Calculated properties

Ca3GeN3 (space group R-3) was studied in r²SCAN, where its theoretical density equals 3.45 g/cc, its signed distance to the hull of all other phases (positive above) equals -3 meV atom⁻¹ and its cohesive energy equals 4.49 eV per atom.

Within r²SCAN+U, wolframite-type manganese(II) molybdate is found to have a theoretical density of 5.20 g/cc and a signed distance to the hull of all other phases (positive above) of -78 meV atom⁻¹. Experiment gives MnMoO4 (monoclinic, C2/m) a density of 4.05 g/cm³ (298 K).

Within r²SCAN, NbTaO₅ (space group P1̄) is found to have a theoretical density of 6.98 g/cc, a signed distance to the hull of all other phases (positive above) of 3 meV atom⁻¹ and a cohesive energy of 7.07 eV per atom.

Within r²SCAN+U+rVV10, molybdenum oxide trifluoride (space group Imm2) is found to have a theoretical density of 4.46 g/cc and a signed distance to the hull of all other phases (positive above) of 44 meV atom⁻¹.

GaIn₃Sr₂As₄ (space group P3m1) was studied in r²SCAN, where its theoretical density equals 5.37 g/cc, its signed distance to the hull of all other phases (positive above) equals 15 meV atom⁻¹ and its cohesive energy equals 3.30 eV per atom.

Within r²SCAN, Hf₁₈Al₃Ca₂N₂₃ (space group R3m) is found to have a theoretical density of 11.41 g/cc, a signed distance to the hull of all other phases (positive above) of 42 meV atom⁻¹, a cohesive energy of 7.03 eV per atom and a density of states at the Fermi level of 0.22 per eV per atom.

Within r²SCAN, WYB₄ (space group Pbam) is found to have a theoretical density of 8.25 g/cc, a signed distance to the hull of all other phases (positive above) of -44 meV atom⁻¹ and a cohesive energy of 6.78 eV per atom.

Sn₃CuBiSe₅ (space group P3m1) was studied in r²SCAN, where its theoretical density equals 6.47 g/cc, its signed distance to the hull of all other phases (positive above) equals 55 meV atom⁻¹ and its cohesive energy equals 3.22 eV per atom.

Within r²SCAN+rVV10, BeZnSe₂ (space group I4̄2d) is found to have a theoretical density of 4.93 g/cc, a signed distance to the hull of all other phases (positive above) of 9 meV atom⁻¹ and a cohesive energy of 3.62 eV per atom.

Within r²SCAN, Ge₃SiO₈ (space group P2₁/c) is found to have a theoretical density of 5.78 g/cc and a cohesive energy of 5.29 eV per atom.

Within r²SCAN, rock-salt YN (space group Fm-3m) is found to have a theoretical density of 5.83 g/cc, a signed distance to the hull of all other phases (positive above) of -334 meV atom⁻¹ and a cohesive energy of 6.41 eV per atom. In the lab, it shows a density of 5.9 g/cm³ (cubic, theoretical density) and a cohesive energy of 1197 kJ/mol (heats of formation).

Al₈Ba₄O₁₅ (space group P6₃22) was studied in r²SCANh, where its theoretical density equals 4.10 g/cc and its signed distance to the hull of all other phases (positive above) equals 26 meV atom⁻¹.

FeZn₃B₆O₁₃ (space group Cm) was studied in r²SCAN+U, where its theoretical density equals 4.16 g/cc and its signed distance to the hull of all other phases (positive above) equals 0 meV atom⁻¹.

BiSbO₃ (space group Pnma) was studied in r²SCAN+D4, where its theoretical density equals 7.26 g/cc.

Within r²SCAN, SnHfO₄ (space group Pmmm) is found to have a theoretical density of 8.10 g/cc, a signed distance to the hull of all other phases (positive above) of 25 meV atom⁻¹ and a cohesive energy of 6.31 eV per atom.

Within r²SCAN+U, HgNiPtO4 (space group P4122) is found to have a theoretical density of 9.90 g/cc and a signed distance to the hull of all other phases (positive above) of -22 meV atom⁻¹.

Au₂Pd₇La₃ (space group P4/mmm) was studied in r²SCAN+rVV10, where its theoretical density equals 11.45 g/cc, its signed distance to the hull of all other phases (positive above) equals 25 meV atom⁻¹, its cohesive energy equals 5.07 eV per atom and its density of states at the Fermi level equals 0.11 per eV per atom.

Within r²SCAN+rVV10, AgTmTe₂ (space group P3m1) is found to have a theoretical density of 7.23 g/cc and a signed distance to the hull of all other phases (positive above) of 38 meV atom⁻¹. In the lab, it shows a density of 7.93 g/cm³ (trigonal, CuScS2 type, X-ray).

TaBeB (space group C2/m) was studied in r²SCAN, where its theoretical density equals 11.25 g/cc, its signed distance to the hull of all other phases (positive above) equals 33 meV atom⁻¹, its cohesive energy equals 6.68 eV per atom and its density of states at the Fermi level equals 0.07 per eV per atom.

pyrochlore gadolinium titanate was studied in r²SCAN+U, where its theoretical density equals 6.56 g/cc and its signed distance to the hull of all other phases (positive above) equals -16 meV atom⁻¹. Experimentally, Gd2Ti2O7 (Fd-3m) has a density of 6660 kg/m³.

Al₄Sc₂C₅ (space group R3̄m) was studied in r²SCAN, where its theoretical density equals 3.27 g/cc, its signed distance to the hull of all other phases (positive above) equals 201 meV atom⁻¹, its cohesive energy equals 5.80 eV per atom and its density of states at the Fermi level equals 0.55 per eV per atom.

MnCaSiS₄ (space group I4̄) was studied in r²SCAN, where its theoretical density equals 2.72 g/cc and its cohesive energy equals 4.43 eV per atom.

Within r²SCAN, Rh₃ScO₆ (space group R3) is found to have a theoretical density of 6.87 g/cc, a signed distance to the hull of all other phases (positive above) of 29 meV atom⁻¹ and a cohesive energy of 5.33 eV per atom.

Tl2Sn2TeS4 (space group C2/c) was studied in r²SCAN+rVV10, where its theoretical density equals 6.01 g/cc, its signed distance to the hull of all other phases (positive above) equals 8 meV atom⁻¹ and its cohesive energy equals 3.41 eV per atom.